DFT results

Task: estimate the r2SCAN result for CdAl2SeTe3 (space group P1).
Answer: harmonic average of the effective mass of holes over crystal directions 0.756 m0

Q: What does PBEsol give for Li4HF3 (space group Pm-3m) (+2.25% shear strain between [110] and [001])?
A: The wavenumber of the lowest-lying optical phonon at the Brillouin zone centre (negative if imaginary) is 233.0 1/cm, the relative permittivity εr (electronic contribution, averaged over directions) is 2.364 and the directionally averaged long-wavelength refractive index is 1.538.

Task: estimate the r2SCAN result for SnHfO4 (space group Cmmm) (-0.5% (001) biaxial strain).
Answer: a-axis lattice constant 6.735 Å, unit-cell parameter b 6.785 Å, lattice constant c 3.208 Å, ρ 8.182 g cm⁻³, average nearest-neighbor distance ⟨dNN⟩ 2.064 Å and min. O–1NN distance 2.057 Å

Q: What does HISS give for Rb4SnGe3Sb2Bi2 (space group Cm)?
A: The effective mass of electrons is 0.08 m0.

Q: What does SCAN give for PtSeO4 (space group I-4)?
A: The effective mass of electrons is 0.68 m0.

Q: What does optB86b-vdW give for CoFe3Ce2P4 (space group C222) (remark: doubtful)?
A: The DOS within ~0.4 eV of EF is 1.743 states/eV per atom.

Task: estimate the r2SCAN result for titanium carbide (space group P-6m2) (keeping the TiN lattice) (remark: without LO-TO splitting).
Answer: maximum zone-center phonon frequency (no LO-TO splitting) 363 1/cm

Q: What does PBEsol give for RbNaCdTe2 (space group I-4m2) (remark: doubtful)?
A: The static dielectric constant is 13.7.

Q: What does PBEsol give for Al4AgCuIr2 (space group C222)?
A: The average volume per atom is 13.8 Å³ per atom.

Q: What does PBEsol give for Rb4STe (space group R-3m)?
A: The wavenumber of the lowest-lying optical phonon at the Brillouin zone centre (negative if imaginary) is 39.65 1/cm, the relative permittivity εr (electronic contribution, averaged over directions) is 3.433 and the directionally averaged long-wavelength refractive index is 1.853.

Task: estimate the r2SCAN result for Pb3Si4Ge7 (space group R3m).
Answer: ρ 5.782 g cm⁻³, average nearest-neighbor distance ⟨dNN⟩ 2.484 Å, a-axis lattice constant 4.137 Å, lattice constant c 72.22 Å and average nearest-neighbor distance at the 4-coordinate Pb site 2.661 Å

Q: What does PET-OMat-S (machine-learned potential) give for Bi3Zr4Ti4Sb (space group Amm2) (remark: doubtful: the cell and its end members may not have kept one structure)?
A: The mixing enthalpy with respect to I4/mmm TiZrBi and I4/mmm TiZrSb is 5.256 meV/atom.